Calculations on Y2Hf2N3 in C2/m with DFT-r2SCAN yield an interband ε2 (3 eV) of 7.0 and an interband ε2 (5 eV) of 5.2. With DFT-r2SCAN, we obtain for Ac2AuO2 in I4/mmm an interband ε2 (0.5 eV) of 2.8, an interband ε2 (0.75 eV) of 2.3, an interband ε2 (1 eV) of 1.9, an interband ε2 (1.25 eV) of 1.7, an interband ε2 (1.5 eV) of 1.0 and an interband ε2 (2 eV) of 0.11. Calculations on Pd4CuGa in Cmmm with DFT-r2SCAN yield an interband ε2 (0.5 eV) of 59, an interband ε2 (0.75 eV) of 35, an interband ε2 (1 eV) of 33, an interband ε2 (1.25 eV) of 27, an interband ε2 (1.5 eV) of 22 and an interband ε2 (2 eV) of 14. Calculations on Y3Rh2Au in P4/mmm with DFT-r2SCAN yield an interband ε2 (3 eV) of 8.5 and an interband ε2 (5 eV) of 8.8. With DFT-r2SCAN, we obtain for Ti3CuAl3Ge2 in P-62m an interband ε2 (3 eV) of 17 and an interband ε2 (5 eV) of 14. With DFT-r2SCAN, we obtain for NiPd2AuAl4 in R-3m an interband ε2 (3 eV) of 13 and an interband ε2 (5 eV) of 6.0. Calculations on ScNi2Sn in P6_3/mmc with DFT-r2SCAN yield an interband ε2 (3 eV) of 13 and an interband ε2 (5 eV) of 8.4. Calculations on HfPdIn in P-62c with DFT-r2SCAN yield an interband ε2 (3 eV) of 14 and an interband ε2 (5 eV) of 10.